Computed values

DFT-PBEsol predicts that the Ag_Si defect in B20 nickel monosilicide (1 out of 16) has a DOS within ~0.4 eV of EF of 0.331 states/eV per atom.